Calculated properties

We ran HSE06 on Ca3N2 (R-3c) and found that its calculated largest E_g near the Fermi energy is 1.730 eV and its calculated ε(lowest unoccupied) − ε(highest occupied) is 1.730 eV. Experimentally, Ca3N2 (α, anti-bixbyite, Ia-3) has a band gap of 1.55 eV. We ran PBEsol on neutral interstitial H in SrCa2CuF8 (P-1) (36 atoms/cell) and found that its calculated largest E_g near the Fermi energy is 3.092 eV and its calculated ε(lowest unoccupied) − ε(highest occupied) is 0.000 eV. When a Co substitutional on Si in Zn2SiO4-V (1-in-4 replacement) is calculated with HSE06 (remark: doubtful), the calculated largest E_g near the Fermi energy is 1.648 eV. As measured, undoped Zn2SiO4 (willemite, R-3) has a band gap of 5.4 eV. When NaSrAs (F-43m) is calculated with AM05, the calculated largest E_g near the Fermi energy is 1.276 eV and the calculated ε(lowest unoccupied) − ε(highest occupied) is 1.276 eV. When a neutral O vacancy (next to 1 Ge and 2 Sn) in HfSn2GeO8 (P-4m2) (24-atom cell) is calculated with evGW0@r2SCAN, the calculated largest E_g near the Fermi energy is 2.959 eV and the calculated ε(lowest unoccupied) − ε(highest occupied) is 2.959 eV. When a Cu substitutional on Cd in hexagonal CdSe (1-in-18 replacement) is calculated with HSE06, the calculated largest E_g near the Fermi energy is 1.224 eV, the calculated ε(lowest unoccupied) − ε(highest occupied) is 0.000 eV, the M_tot per cell is 0.991 μB and the highest spin moment of any atom is 0.258 μB. In the lab, undoped CdSe (P63mc) shows a band gap of 1.74 eV (300 K). We ran r2SCAN on neutral antisite P on the Sb sublattice (site 1 of 3) in ordered Ga0.6Al0.4P0.4Sb0.6 (Cm) (30 atoms/cell) and found that its calculated largest E_g near the Fermi energy is 0.933 eV and its calculated ε(lowest unoccupied) − ε(highest occupied) is 0.933 eV. When LaAgCdP2 (P3m1) is calculated with HSE06, the calculated largest E_g near the Fermi energy is 1.185 eV and the calculated ε(lowest unoccupied) − ε(highest occupied) is 1.185 eV.